{"compound": "Hf₅Mn₄Co", "space_group": "P4/mmm, tetragonal", "system": "in the unit cell of Hf₅Ru₄Co", "method": "DFT (PBEsol)", "net spin moment [μ_B/atom]": 0.22}
{"compound": "MnFe₄Al₃", "space_group": "P4/mmm, tetragonal", "system": "ε_[001] = +1%, uniaxial", "method": "r2SCAN meta-GGA", "remark": "doubtful: it relaxed to a cell whose proportions differ from the given one's by over 8%", "net spin moment [μ_B/atom]": 1.56}
{"compound": "UIr₃B₂", "space_group": "P6/mmm, hexagonal", "system": "+1.5% uniaxial deformation along [0001], cell otherwise fixed", "method": "r2SCAN meta-GGA", "net spin moment [μ_B/atom]": 0.34}
{"compound": "Cu₃O₂", "space_group": "R3̄m, rhombohedral", "method": "r²SCAN-L", "net spin moment [μ_B/atom]": 0.17}
{"compound": "Ca₂LaRuO₆", "space_group": "C2/m, monoclinic", "method": "r2SCAN meta-GGA", "net spin moment [μ_B/atom]": 0.30}
{"compound": "Ta₂ReS₄Se₂", "space_group": "P3m1, trigonal", "method": "r²SCAN+D3(BJ)", "remark": "doubtful", "net spin moment [μ_B/atom]": 0.14}
{"compound": "Ba₃HfMn₂O₉", "space_group": "P3̄m1, trigonal", "system": "applied [0001]–[112̄0] shear of +3%", "method": "r2SCAN meta-GGA", "net spin moment [μ_B/atom]": 0.00}
{"compound": "Pt₇Ni", "space_group": "Fm3̄m, cubic", "system": "ε_[111] = -1%, uniaxial", "method": "HSEsol", "net spin moment [μ_B/atom]": 0.47}
{"compound": "Mg₂MnIBr₅", "space_group": "Cm, monoclinic", "system": "magnetic moments reversed on every other (110) plane", "method": "PBEsol0", "net spin moment [μ_B/atom]": 0.00}
{"compound": "MnGa2BiO8", "space_group": "Cmmm", "method": "DFT (PBEsol)", "net spin moment [μ_B/atom]": 0.16}
{"compound": "Mn₇Pd₉", "space_group": "I4/mmm, tetragonal", "system": "(110) biaxial strain, ε = +2.4%", "method": "r2SCAN meta-GGA", "remark": "not the ground state", "net spin moment [μ_B/atom]": 2.01}
{"compound": "Mn₆S₄SeTe", "space_group": "Cm, monoclinic", "method": "DFT (PBEsol)", "remark": "not the ground state", "net spin moment [μ_B/atom]": 2.31}
{"compound": "Co₅Al₇", "space_group": "Amm2, orthorhombic", "system": "applied [100]–[010] shear of +4.5%", "method": "HSE06 hybrid DFT", "remark": "doubtful: the cells may be in different spin or electronic states, so their differences needn't come from the stated change", "net spin moment [μ_B/atom]": 0.47}
{"compound": "MnIr₃Al₂", "space_group": "P3̄m1, trigonal", "system": "moments aligned in the same direction", "method": "N12", "net spin moment [μ_B/atom]": 0.67}
{"compound": "Ti₃Ag₃Co₂", "space_group": "R3̄m, rhombohedral", "system": "in the unit cell of Ti₃Ag₃Pt₂", "method": "DFT (PBEsol)", "net spin moment [μ_B/atom]": 0.06}
{"compound": "Pr₅P₄S", "space_group": "Immm, orthorhombic", "method": "DFT (PBEsol)", "net spin moment [μ_B/atom]": 1.02}